Calculated properties

compound	space group	case	theory	remark	energy cost of the most favourable interchange of two atoms of different species [eV]
CsAg2PaTe2S2	C2/m, No. 12	elements: metals	r²SCAN	another defect is cheaper	2.70